| Compound | Space group | System | Theory | Result | experiment |
|---|---|---|---|---|---|
| C$_{18}$H$_{19}$I$_{2}$FeN$_{6}$O$_{3}$S$_{2}$ | Cc | - | rVV10 | density 2.082 g/cm³; mean distance to the nearest neighbour 1.228 Å; lattice constant a 8.666 Å; lattice constant b 23.93 Å; lattice constant c 11.41 Å; β of the conventional cell 92.10 ° | - |
| Zn$_{3}$Lu$_{4}$Ga | P4/mmm | - | r2SCAN | density 9.620 g/cm³; mean distance to the nearest neighbour 2.999 Å; lattice constant a 3.466 Å; lattice constant c 13.88 Å; mean distance from the Zn site to its first shell of neighbours 3.154 Å | - |
| B$_{3}$N | Cmmm | - | r2SCAN+rVV10 | density 1.313 g/cm³; mean distance to the nearest neighbour 1.498 Å; lattice constant a 5.904 Å; lattice constant b 5.986 Å; lattice constant c 6.646 Å; mean distance from the B site to its 3 nearest neighbours 1.648 Å | - |
| Rh$_{6}$SnPb | Cm | - | r2SCAN | density 12.68 g/cm³; mean distance to the nearest neighbour 2.739 Å; lattice constant a 12.73 Å; lattice constant b 7.628 Å; lattice constant c 8.048 Å; β of the conventional cell 108.4 ° | - |
| InGaAlTe4 | P-4 | P-4 order with 67% unlike pairs | PBEsol | density 5.137 g/cm³; mean distance to the nearest neighbour 2.680 Å; lattice constant a 6.434 Å; lattice constant c 11.28 Å | - |
| In3Al2Ga2Sb2As5 | Cm | - | r2SCAN | density 5.118 g/cm³; mean distance to the nearest neighbour 2.542 Å; lattice constant a 18.46 Å; lattice constant b 4.226 Å; lattice constant c 10.38 Å; β of the conventional cell 112.1 ° | - |
| La$_{4}$Zn$_{3}$Cu | Pmm2 | - | r2SCAN | density 6.444 g/cm³; mean distance to the nearest neighbour 2.933 Å; lattice constant a 3.817 Å; lattice constant b 4.578 Å; lattice constant c 12.02 Å; mean distance from the Zn site to its first shell of neighbours 3.084 Å | - |
| FePt | R-3m | - | r2SCAN | density 14.89 g/cm³; mean distance to the nearest neighbour 2.681 Å; lattice constant a 2.730 Å; lattice constant c 13.01 Å; shortest distance from Pt to another atom 2.681 Å | FePt (P4/mmm): density = 15.5 g/cm³ (equiatomic permanent-magnet alloy) |
| RbNa$_{2}$Li$_{3}$P$_{2}$ | R$\bar{3}$m | - | PBEsol | density 1.942 g/cm³; mean distance to the nearest neighbour 2.664 Å; lattice constant a 5.500 Å; lattice constant c 20.97 Å; mean distance from the Li site to its 2 nearest neighbours 2.386 Å | - |
| Ti$_{2}$Zr$_{2}$S$_{7}$Se | P3m1 | - | r2SCAN+D3(BJ) | density 3.793 g/cm³; mean distance to the nearest neighbour 2.505 Å; lattice constant a 3.563 Å; lattice constant c 23.16 Å; mean distance from the Ti site to its 6 nearest neighbours 2.455 Å | - |
| CoSbTe | Pmn2$_{1}$ | - | r2SCAN | density 8.176 g/cm³; mean distance to the nearest neighbour 2.532 Å; lattice constant a 3.850 Å; lattice constant b 5.236 Å; lattice constant c 6.212 Å; mean distance from the Co site to its 6 nearest neighbours 2.551 Å | CoSbTe (marcasite type, Pnnm): density = 8.11 g/cm³ (298 K, X-ray density) |
| IrSe$_{2}$ | P4$_{2}$/mnm | - | r2SCAN | density 9.342 g/cm³; mean distance to the nearest neighbour 2.460 Å; lattice constant a 5.653 Å; lattice constant c 3.895 Å; mean distance from the Se site to its 3 nearest neighbours 2.474 Å | - |
| Cd$_{2}$Mg$_{3}$Te$_{5}$ | I$\bar{4}$m2 | - | r2SCAN | density 4.528 g/cm³; mean distance to the nearest neighbour 2.804 Å; lattice constant a 4.604 Å; lattice constant c 32.38 Å; mean distance from the Mg site to its 4 nearest neighbours 2.797 Å | - |
| CaSn$_{2}$O$_{5}$ | C2/c | - | HSE06 | density 5.249 g/cm³; mean distance to the nearest neighbour 2.001 Å; lattice constant a 6.955 Å; lattice constant b 9.462 Å; lattice constant c 7.503 Å; β of the conventional cell 113.6 ° | - |
| PdNi$_{2}$Sn | P4/mmm | - | PBEsol | density 10.47 g/cm³; mean distance to the nearest neighbour 2.662 Å; lattice constant a 3.834 Å; lattice constant c 3.695 Å; mean distance from the Sn site to its 12 nearest neighbours 2.679 Å | - |
| CaCu4Sb12 | Im-3 | - | PBEsol | density 7.049 g/cm³; mean distance to the nearest neighbour 2.699 Å; lattice constant a 9.386 Å; mean distance from the Cu site to its 6 nearest neighbours 2.647 Å | - |